Calculated properties

amorphous In-Ga-Zn-O (In:Ga:Zn = 2:1:3), O atom (bonded to 2 In and 2 Zn; 3.80 Å from the defect) at an O vacancy holding one H (charge -1; as H on metal; the missing O was bonded to 3 In and 1 Zn; nearest metals In at 2.0 Å, Zn at 2.4 Å, In at 2.4 Å, In at 2.5 Å and Zn at 2.9 Å) by r²SCAN (remark: such values missed their lab check; a learned potential made the glass; metals trap two of the electrons, and in HSE06 such forms are almost never as stable as charge +1; includes a lasting rearrangement of the glass) => ¹⁷O NMR quadrupolar coupling parameter C_Q 3.79 MHz, EFG tensor asymmetry 0.38
amorphous GaZnO_x (Ga/Zn = 5/1), O atom (bonded to 3 Ga at 1.81 to 1.96 Å), defect-free, quenched sample 6 by HSE06 on r2SCAN geometries (remark: such values missed their lab check; a learned potential made the glass) => ¹⁷O NMR quadrupolar coupling parameter C_Q 4.58 MHz
amorphous InGaO_x (In/Ga = 3/1), O atom (bonded to 3 In and 1 Ga at 1.98 to 2.37 Å), defect-free, quenched sample 6 by HSE06 on r2SCAN geometries (remark: such values missed their lab check; a learned potential made the glass; the sign means little, as η is near 1) => ¹⁷O NMR quadrupolar coupling parameter C_Q -2.52 MHz
amorphous InZnO_x (In/Zn = 1/3), O atom (bonded to 2 In and 2 Zn; 3.14 Å from the defect) at an O vacancy holding one H (charge -1; as H on metal; the missing O was bonded to 1 In and 3 Zn; nearest metals In at 1.5 Å, Zn at 1.8 Å, Zn at 1.9 Å, Zn at 2.2 Å and In at 3.3 Å) by r²SCAN (remark: such values missed their lab check; a learned potential made the glass; it may ionize in a larger cell; metals trap two of the electrons, and in HSE06 such forms are almost never as stable as charge +1) => ¹⁷O NMR quadrupolar coupling parameter C_Q 1.66 MHz, EFG tensor asymmetry 0.79
amorphous In-Ga-Zn oxide (In:Ga:Zn = 1:1:4), O atom (bonded to 1 In and 3 Zn at 1.91 to 2.25 Å), defect-free, quenched sample 5 by r²SCAN (remark: such values missed their lab check; a learned potential made the glass) => ¹⁷O NMR quadrupolar coupling parameter C_Q 3.72 MHz, EFG tensor asymmetry 0.87
amorphous In-Zn oxide (In:Zn = 2:1), O atom (of a hydroxyl; neighbours Zn at 1.98 Å (which has 4 O), In at 2.23 Å (6 O), In at 2.27 Å (6 O); H at 0.969 Å; 0.97 Å from the defect) at an O vacancy holding two H (charge +2; as one H on metal and a hydroxyl; the missing O was bonded to 3 In and 1 Zn; nearest metals In at 2.1 Å, In at 2.1 Å, In at 2.6 Å, Zn at 2.9 Å and In at 3.2 Å) by r²SCAN (remark: such values missed their lab check; a learned potential made the glass) => ¹⁷O NMR quadrupolar coupling parameter C_Q -5.87 MHz, EFG tensor asymmetry 0.23
amorphous GaZnO_x (Ga/Zn = 1/5), O atom (bonded to 4 Zn; 3.98 Å from the defect) at an O vacancy holding two H (charge +2; as one H on metal and a hydroxyl; the missing O was bonded to 1 Ga and 3 Zn; nearest metals Ga at 1.8 Å, Zn at 1.9 Å, Zn at 2.5 Å, Ga at 3.2 Å and Zn at 3.2 Å) by r²SCAN (remark: such values missed their lab check; a learned potential made the glass; the sign means little, as η is near 1) => ¹⁷O NMR quadrupolar coupling parameter C_Q 0.63 MHz, EFG tensor asymmetry 0.98
amorphous InGaO_x (In/Ga = 1/5), O atom (bonded to 1 In and 2 Ga; 3.08 Å from the defect) at an O vacancy (charge +2; the missing O was bonded to 4 Ga; nearest metals Ga at 2.1 Å, Ga at 2.3 Å, Ga at 2.4 Å, Ga at 2.7 Å and Ga at 3.1 Å) by r²SCAN (remark: such values missed their lab check; a learned potential made the glass; includes a lasting rearrangement of the glass) => ¹⁷O NMR quadrupolar coupling parameter C_Q 5.17 MHz, EFG tensor asymmetry 0.66
a-In2O3, O atom (bonded to 3 In at 2.05 to 2.12 Å), defect-free, quenched sample 6 by r²SCAN (remark: such values missed their lab check; a learned potential made the glass) => ¹⁷O NMR quadrupolar coupling parameter C_Q 4.07 MHz, EFG tensor asymmetry 0.27
amorphous GaZnO_x (Ga/Zn = 1/1), O atom (bonded to 4 Zn; 3.20 Å from the defect) at an O vacancy (charge 0; the missing O was bonded to 2 Ga and 1 Zn; nearest metals Ga at 1.6 Å, Zn at 1.7 Å, Ga at 2.8 Å, Zn at 3.0 Å and Ga at 3.2 Å) by LAK on r2SCAN geometries (remark: such values missed their lab check; a learned potential made the glass) => ¹⁷O NMR quadrupolar coupling parameter C_Q -3.75 MHz
amorphous In-Ga-Zn oxide (In:Ga:Zn = 1:1:2), O atom (bonded to 2 In and 2 Zn; 2.52 Å from the defect) at an O vacancy holding one H (charge -1; as H on metal; the missing O was bonded to 1 In and 3 Zn; nearest metals Zn at 1.7 Å, In at 1.8 Å, Zn at 2.2 Å, Zn at 2.5 Å and Zn at 3.5 Å) by LAK on r2SCAN geometries (remark: such values missed their lab check; a learned potential made the glass; it may ionize in a larger cell; metals trap two of the electrons, and in HSE06 such forms are almost never as stable as charge +1) => ¹⁷O NMR quadrupolar coupling parameter C_Q 2.60 MHz
a-Ga2O3, O atom (bonded to 3 Ga; 3.11 Å from the defect) at an O vacancy (charge +2; the missing O was bonded to 4 Ga; nearest metals Ga at 2.0 Å, Ga at 2.1 Å, Ga at 2.5 Å, Ga at 2.7 Å and Ga at 3.1 Å) by r²SCAN (remark: such values missed their lab check; a learned potential made the glass) => ¹⁷O NMR quadrupolar coupling parameter C_Q 5.13 MHz, EFG tensor asymmetry 0.60